Simulation summary

Crystal, Case, Theory, Remark, Result
CH2 on Cp-precovered Ru(0001) (1.9 Cp/nm²), 1.59 nm² surface supercell, RPBE//rev-vdW-DF2, the same calculation in rev-vdW-DF2 missed its lab check on clean surfaces, formation energy with CH4(g) and H2(g) as reference states 1.11 eV
Al(CH3)2Cp adsorbed on Al-terminated Ni2Al3(10-11), -, r²SCAN+rVV10//rev-vdW-DF2, "the same calculation in rev-vdW-DF2 missed its lab check; an adsorbate's ring lies on the surface, and has nearly left its metal", "formation energy (against Al(CH3)2Cp(g)) -1.90 eV; formation energy with Al(s), CH4(g) and H2(g) as reference states 5.98 eV"